Formula  Symmetry  Case  Theory  Remark  Formation energy [eV/atom]  measured
Nb2N  P42/mnm  -  DFT-PBEsol  -  -0.96  Nb2N (phase not stated): formation enthalpy = -255.8 kJ/mol
TaTi<sub>2</sub>S<sub>2</sub>Se<sub>4</sub>  P3m1  -  r2SCAN+D3(BJ)  -  -1.17  -
Sn<sub>6</sub>GeC<sub>5</sub>  P3m1  -  DFT-r2SCAN  -  0.94  -
SrZnSi  P-6m2  -  DFT-PBEsol  -  -0.44  -
Mg<sub>3</sub>BeSe<sub>2</sub>Te<sub>2</sub>  Pmm2  -  DFT-PBEsol  -  -0.84  -
Al<sub>2</sub>Ir<sub>2</sub>La  I4/mmm  -  SOGGA  -  -0.72  -
In2TeSe  P3m1  -  BEEF-vdW  -  -0.42  -
Ni<sub>7</sub>InO<sub>12</sub>  Im-3  -  DFT-PBEsol  doubtful  -0.90  -
Ba<sub>2</sub>OHI  P-1  P-1-ordered, unlike-pair fraction 43%  DFT-PBEsol  doubtful: it relaxed to a cell whose proportions differ from the given one's by over 8%  -1.86  -
TaAl<sub>2</sub>C<sub>2</sub>  Immm  -  DFT-HSE06  -  0.04  -
W<sub>5</sub>Ti<sub>4</sub>Al  P4/mmm  -  DFT-PBEsol  -  0.07  -
SnSi3O8  C2  -  DFT-r2SCAN  -  -2.64  -
ZnSc<sub>2</sub>GdN  P4/mmm  -  MACE-MPA-0 (machine-learned potential)  -  -0.90  -
Ti2MoC2  P-6m2  -  DFT (LDA)  doubtful: it includes the strain energy of another functional's geometry  -0.57  -
In2Ga3Al3N8  P3m1  -  PBEsol+D3  doubtful: it includes the strain energy of another functional's geometry  -0.91  -
AlPd<sub>2</sub>  C2/m  -  PET-OMat-S (machine-learned potential)  -  -0.77  -